First-principles data

| formula | space group | system | functional | on-site force constant of Na (in any direction) [eV/Å²] |
|---|---|---|---|---|
| zinc-blende GaAs | F-43m | Na on Ga's site, charge -2 | DFT-r2SCAN | 5.6 |
| BN | F-43m | interstitial Na, charge +1 | DFT-PBEsol | 44.0 |